Computed values

* Ruddlesden-Popper Sr4Ti3O10, (001) film clamped to the lattice of SrVO3, space group Cmce, the ideal Ruddlesden-Popper cell's axes a ≤ b: DFT-PBEsol (remark: not checked against measurements) a-axis length 3.811 angstrom, b-axis length 3.811 angstrom, unit-cell dimension c 28.472 angstrom, V/f.u. 206.71 Å^3, average M–X–M angle between connected octahedra 171.1 deg
* gas-phase dissociation SiMe2Et⁻ → SiMeEt⁻ + CH3: ωB97M-V//ωB97X-D3(BJ) (remark: not checked against measurements) D(0 K) 3.17 eV
* amorphous indium gallium zinc oxide with an atomic ratio of In:Ga:Zn = 4:1:1, In atom (bonded to 4 O; 3.06 Å from the defect) at an O vacancy holding one H (charge +1; as H on metal; the missing O was bonded to 3 In and 1 Ga; nearest metals In at 2.1 Å, Ga at 2.2 Å, In at 2.3 Å, In at 2.7 Å and Zn at 3.0 Å): LAK on r2SCAN geometries (remark: such values missed their lab check, which had only other elements; a learned potential made the glass) nuclear quadrupole interaction constant C_Q(¹¹⁵In) 88 MHz
* amorphous indium gallium zinc oxide with an atomic ratio of In:Ga:Zn = 2:2:1, Zn atom (bonded to 5 O; to 4 O without the defect; 3.27 Å from the defect) at interstitial H (charge -1; as H on metal; nearest metals Zn at 1.6 Å, In at 1.9 Å, In at 3.0 Å, Zn at 3.3 Å and Zn at 3.3 Å): DFT-r2SCAN (remark: such values missed their lab check; a learned potential made the glass; usually not the lowest form at this charge; includes a lasting rearrangement of the glass) electric quadrupole interaction constant C_Q(⁶⁷Zn) -27.0 MHz, electric-field-gradient (EFG) asymmetry η 0.19
* Ti_Ta defect 3.3 Å beneath the Si-terminated (10-12) surface of TaSi<sub>2</sub>: rev-vdW-DF2 (remark: this method missed its lab check on pure metals) E<sub>sub</sub> (Ti replacing Ta, solid Ti and Ta as references) -0.32 eV, E<sub>seg</sub> (vs. equivalent site 4.2 Å deep, negative when this site is preferred) -0.08 eV
* reaction Ni(iPr-dad)* → Ni* + iPr-dad* on Ni-terminated δ-Ni2Si(100) (axes b < a < c), iPr-dad: 1,4-diisopropyl-1,4-diazabutadiene: RPBE//rev-vdW-DF2 (remark: an earlier saddle may be higher; the top lies below the separated reactants or products) activation energy from the adsorbed reactant 0.15 eV
* monoclinic HfO2(010) between TiN(001) electrodes, O atom (bonded to 3 Hf at 2.10 to 2.21 Å and 1 Ti at 2.23 Å; 2.1 Å into the monoclinic HfO2(010) from the electrode's outer plane) in a stack: r2SCAN ΔSCF (remark: atoms' shifts narrowly missed their lab check; one small model of the interface; the stack has a lower, rebuilt form; the oxide's binding energies are probably too high) O 1s core-electron binding energy (CEBE) from the Fermi level, with one-line calibration to experiment 531.56 eV
* the gas-phase dissociative ionization e⁻ + GaMe(OH)2 → Ga(OH)2⁺ + CH3 + 2 e⁻: CCSD(T)//ωB97X-D3(BJ) (remark: not checked against measurements) thermodynamic threshold energy at 0 K 11.06 eV
* Ge in place of one Al atom in the top plane of the Al/Ir-terminated IrAl(110) surface: BEEF-vdW on rescaled rev-vdW-DF2 geometries (remark: the same calculation in rev-vdW-DF2 missed its lab check on pure metals) E<sub>sub</sub> (Ge replacing Al, solid Ge and Al as references) 0.59 eV, E<sub>seg</sub> (vs. equivalent site 4.4 Å deep, negative when this site is preferred) -1.56 eV
* β-Si<sub>3</sub>N<sub>4</sub>(0001) with Si-H and NH surface densities of 6.0 and 6.0 nm⁻², aniline adsorbed, 1.50 nm² periodic slab model: transition-state theory on r2SCAN+rVV10 (remark: not checked against measurements) Arrhenius activation energy of molecular desorption at 250 °C 0.52 eV, log10 of the prefactor of molecular desorption in s⁻¹ at 250 °C 16.9, log10[k<sub>des</sub>,mol (s⁻¹)] at 150 °C 10.7, log10[k<sub>des</sub>,mol (s⁻¹)] at 250 °C 11.9, log10[k<sub>des</sub>,mol (s⁻¹)] at 350 °C 12.7
* (2×1)-reconstructed Ge(100) surface with each dimer atom capped by a single H, etch step (*Ge)GeH3 + H(g) → *Ge• + GeH4(g) (H• breaking the last Ge-Ge back bond; once the site has reacted with 2 H2), lateral cell size: 1.28 nm²: r2SCAN+rVV10 (remark: not checked against measurements; may include the relief of strain in an etched pit) energy of reaction for infinitely separated reactants and products -1.40 eV, energy change on forming the adsorbed products from the separated reactants -1.67 eV, desorption energy of the gas-phase product 0.26 eV
* Y-substituted wurtzite Al<sub>0.83</sub>Sc<sub>0.17</sub>N (16.7% cation-site substitution), fully relaxed, single Al<sub>32</sub>Sc<sub>8</sub>Y<sub>8</sub>N<sub>48</sub> SQS: DFT-PBEsol basal-plane static dielectric constant at fixed strain 10.57, clamped static relative permittivity along the c axis 13.90
* InGaZnO<sub>4</sub> (amorphous), O atom (neighbours Ga at 1.82 Å (which has 4 O), Zn at 1.95 Å (4 O), Zn at 1.98 Å (4 O), In at 2.48 Å (5 O)), sample 4, generated by quenching, no defect introduced, smeared by 1 eV, energy axis anchored to the peak position measured for ZnO: r2SCAN with half a core hole (remark: not checked against measurements; a learned potential made the glass) absolute height of the 1st of 4 peaks in the oxygen K-edge absorption spectrum 1.10 Mb, O K-edge XAS intensity at the top of peak 2 of 4 (as a cross section) 1.02 Mb, O K-edge XAS peak height (absolute cross section, 3rd of 4 peaks) 0.84 Mb, maximum cross-section of the 4th of 4 peaks in the O K-edge absorption spectrum 0.73 Mb
* gaseous SiClF3, 10 Pa in 100 Pa N<sub>2</sub>: unimolecular rate theory on PBE0-D3(BJ) (remark: the same calculation in ωB97M-V missed its lab check on main-group rates) upper-limit log10 k<sub>tot</sub> (k<sub>tot</sub> in s⁻¹), single-step unimolecular dissociation, all channels, 100 °C -50.0, upper-limit log10 k<sub>tot</sub> (k<sub>tot</sub> in s⁻¹), single-step unimolecular dissociation, all channels, 200 °C -36.1, upper-limit log10 k<sub>tot</sub> (k<sub>tot</sub> in s⁻¹), single-step unimolecular dissociation, all channels, 300 °C -27.2, upper-limit log10 k<sub>tot</sub> (k<sub>tot</sub> in s⁻¹), single-step unimolecular dissociation, all channels, 400 °C -21.0
* amorphous Al2O3 with 7.2 OH per nm², surface O atom (bonded to H and Al, and to Mo of the adsorbate; 0.5 Å below the adsorbate-free surface's top heavy atom) beside intact adsorbed MoOCl4, coverage 0.90 per nm²: r2SCAN ΔSCF on r2SCAN+rVV10 geometries (remark: its lab check passed, but had no case like this; one small patch, and a learned potential made the glass; the surface is metastable, as it has a lower form) binding energy E<sub>b</sub> of the oxygen 1s level with respect to the vacuum level of the surface without adsorbates (calibrated to one measured line) 536.95 eV, O 1s BE shift from the substrate signal 0.92 eV, O 1s CLS in the initial-state approximation, relative to the substrate peak 0.65 eV, relaxation contribution to the O 1s chemical shift with respect to the substrate peak 0.27 eV
* Si–H bond oxidation in SiHF<sub>2</sub>-H by aqueous H<sub>2</sub>O<sub>2</sub>, 3 additional explicit water molecules, 1 M etchant, stepwise oxidation: DLPNO-CCSD(T)/CBS//B3LYP-D4 plus ωB97M-V/SMD solvation (remark: this method missed its lab check) G(reactant complex) − G(separated reactants) at 25 °C 28.7 kJ mol⁻¹, Gibbs free energy of the first transition state (Si-O bond formation and H transfer) relative to the separated reactants at 25 °C 48.9 kJ mol⁻¹, G<sub>rel</sub> of the intermediate (adduct, 25 °C, separated reactants as reference) 41.6 kJ mol⁻¹, Gibbs energy of the second transition state relative to the separated reactants (Si-O forms, H-O forms, Si-H breaks, O-O breaks and H transfer, 25 °C) 88.2 kJ/mol, Gibbs free energy change from the separated reactants to the product complex at 25 °C -445.2 kJ mol⁻¹
* the reaction 1/2 [RhCl(PF3)2]2(g) + 1/3 AlH3(N(CH3)3)(g) → Rh(s) + 1/3 AlCl3(g) + 1/3 N(CH3)3(g) + 2 PF3(g) + 1/2 H2(g): RPBE//rev-vdW-DF2 (remark: this method missed its lab check, putting depositions too far uphill) ΔE<sub>el</sub> for the reaction -0.12 eV, reaction free energy at 200 °C with each gas at 1 bar -2.00 eV, reaction free energy at 300 °C with each gas at 1 bar -2.35 eV, reaction free energy at 400 °C with each gas at 1 bar -2.70 eV
* HF-adsorbed bixbyite Y<sub>2</sub>O<sub>3</sub>(111) (6.2 HF/nm², initially bare), removal of one surface atom as YF3(g), in-plane supercell area: 1.94 nm2: RPBE//r2SCAN+rVV10 (remark: not checked against measurements; a rebuilt layer, which a real surface needn't reach; an upper bound) removal energy at the easiest site found, with any ligands taken from the surface 4.04 eV
* amorphous InGaO_x (In/Ga = 1/1), metal with a share of the trapped electrons at interstitial H (charge -1; with two electrons trapped on metals): DFT-r2SCAN (remark: such values missed their lab check, which had only other elements; a learned potential made the glass; some sites may ionize in a larger cell; some sites aren't minima in HSE06; most sites include a lasting rearrangement of the glass; most sites are probably less stable than at charge +1) average magnitude of C_Q = e²qQ/h for ¹¹⁵In over the 8 sites with In–O coordination number 5 256 MHz
* the reaction W((CH3)3CN)* → W(CH3C(CH2)(CH3)N)* + H* on W(110): rev-vdW-DF2 (remark: this method puts whole depositions too far uphill; a bond is so stretched that an adsorbate may be little more than its pieces; a ligand is bound by another atom than usual) energy change of the surface reaction, each species adsorbed on its own -0.20 eV
* α-cristobalite SiO2(101) with 4.9 single silanols per nm², surface O atom (bonded to Si, and to Hf of the adsorbate; 0.4 Å below the adsorbate-free surface's top heavy atom) beside the adsorbed product of the step O-H* + Hf(NEtMe)4 → O-Hf(NEtMe)3* + HNEtMe, coverage 0.61 per nm²: r2SCAN+rVV10 (remark: the product may have lower forms) r(O-Si) 1.59 angstrom, oxygen–hafnium bond distance to the adsorbate 1.99 angstrom
* polar orthorhombic (Pca21) Hf0.5Zr0.5O2 with La on 6.25% of the cation sites, Ge on 3.12% of the cation sites and compensating vacancies on 1.56% of the O sites, stress-free, one quasi-random Zr15Hf14La2GeO63 cell: r2SCAN+rVV10 volume per cation 34.37 Å^3, mean polar shift of the anions from ideal fluorite positions 0.243 angstrom
* Mg/O co-substituted wurtzite AlN (4.17% of cation sites Mg, 4.17% of anion sites O), fully relaxed, single Al<sub>46</sub>Mg<sub>2</sub>N<sub>46</sub>O<sub>2</sub> SQS: r2SCAN+rVV10 volume per cation 20.86 Å^3, lattice constant ratio (c/a) 1.599, ū (cell-averaged internal parameter) 0.3823
* clean W(110) vs. a-Si<sub>3</sub>N<sub>4</sub> bearing 4.3 NH<sub>2</sub>/nm² and 4.3 NH/nm², initial uptake of MoCl5 after the inhibitor acetic acid (100 Pa; a layer with a one-molecule gap in each cell wherever it stays), at 10 Pa precursor: transition-state theory on rev-vdW-DF2//r2SCAN+rVV10 (no better than guessing on published processes) (remark: this method missed its lab check on sticking probabilities; first steps on ideal surfaces, not a film's selectivity; one patch of a glass that a learned potential made; the limits are for a further step that takes 1 s or no time; the slab has a lower form; this approach missed its lab check on selectivity; uptake on Si3N4 is rough; uptake on W(110) is rough) lower estimate of log10 of the relative uptake rate, W(110) vs. Si<sub>3</sub>N<sub>4</sub>, at T = 250 °C -5.5, lower estimate of log10 of the relative uptake rate, W(110) vs. Si<sub>3</sub>N<sub>4</sub>, at T = 400 °C -7.0, upper bound of log_10(r_W(110)/r_Si<sub>3</sub>N<sub>4</sub>), r = uptake rate, at 250 °C 0.7, upper bound of log_10(r_W(110)/r_Si<sub>3</sub>N<sub>4</sub>), r = uptake rate, at 400 °C -2.5
* the gas-phase reaction HfCl3Br → HfCl2Br + Cl: ωB97M(2)//PBE0-D3(BJ) (remark: not checked against measurements) bond-breaking enthalpy at 298 K 502.4 kJ mol⁻¹
* gas-phase dissociation SiF3(NEt2) → SiF3 + NEt2: r2SCAN-D4//ωB97X-D3(BJ) (remark: not checked against measurements) bond dissociation energy at 0 K 4.15 eV
* Al(N(CH<sub>3</sub>)<sub>2</sub>)(CH<sub>3</sub>)<sub>2</sub> adspecies on the Al-terminated (110) surface of Al<sub>3</sub>Ta: RPBE//rev-vdW-DF2 (remark: the same calculation in rev-vdW-DF2 missed its lab check; some starts fell apart, so it may be short-lived) adsorbate binding energy (negative = attractive) -0.69 eV, formation energy (reference phases: Al(s), CH<sub>4</sub>(g), NH<sub>3</sub>(g), H<sub>2</sub>(g)) 2.71 eV
* the (411) twin boundary in C11b MoSi2: DFT-r2SCAN (remark: not checked against measurements) grain boundary energy 1.96 J/m2, V<sub>exc</sub> per unit area 0.23 angstrom
* Ru(0001) (clean) vs. a-SiO<sub>2</sub> (4.1 OH nm⁻²), initial uptake of (1,3-cyclohexadiene)(p-cymene)ruthenium after the inhibitor bis(dimethylamino)dimethylsilane (100 Pa; a full layer wherever it stays), at 10 Pa precursor: transition-state theory on optB88-vdW//r2SCAN+rVV10 (no better than guessing on published processes) (remark: r2SCAN+rVV10 missed its lab check on sticking probabilities; first steps on ideal surfaces, not a film's selectivity; one patch of a glass that a learned potential made; the limits are for a further step that takes 1 s or no time; the slab has a lower form; this approach missed its lab check on selectivity; uptake on Ru(0001) may be too high; uptake on SiO2 is rough) lower estimate of log10 of the relative uptake rate, Ru(0001) vs. SiO<sub>2</sub>, at T = 150 °C -4.6, lower estimate of log10 of the relative uptake rate, Ru(0001) vs. SiO<sub>2</sub>, at T = 250 °C -3.6, lower estimate of log10 of the relative uptake rate, Ru(0001) vs. SiO<sub>2</sub>, at T = 350 °C -3.0, upper bound of log_10(r_Ru(0001)/r_SiO<sub>2</sub>), r = uptake rate, at 150 °C 6.1, upper bound of log_10(r_Ru(0001)/r_SiO<sub>2</sub>), r = uptake rate, at 250 °C 7.5, upper bound of log_10(r_Ru(0001)/r_SiO<sub>2</sub>), r = uptake rate, at 350 °C 7.5
* Sn-substituted Pca2₁ Hf<sub>0.5</sub>Zr<sub>0.5</sub>O<sub>2</sub>, 18.8% of cation sites, unstressed, one Hf<sub>13</sub>Zr<sub>13</sub>Sn<sub>6</sub>O<sub>64</sub> SQS, uniform polarization inversion, polar → tetragonal → reversed polar: DFT (LDA) (remark: the same calculation in r2SCAN+rVV10 missed its lab check; real films switch at far lower fields) intrinsic coercive field for forward switching, from the steepest slope of the energy path 14.6 MV/cm, intrinsic coercive field for backward switching, from the steepest slope of the energy path 12.8 MV/cm
* gas-phase dissociative electron attachment e⁻ + GeMeI → GeMe⁻ + I: CCSD(T)//ωB97X-D3(BJ) (remark: not checked against measurements) thermodynamic threshold energy at 0 K 2.00 eV
* asymmetric 44.4° grain boundary (1 -11 5)/(-1 -1 1) (Σ21) in fcc Al: r2SCAN + Landauer transport (remark: this method missed its lab check) AR 0.344 fΩ m², average electron reflection coefficient, incident from the (1 -11 5) grain 33.0 %, average electron reflection coefficient, incident from the (-1 -1 1) grain 32.2 %, specific Landauer conductance (per unit area) 0.9468 ×10¹⁵ S/m²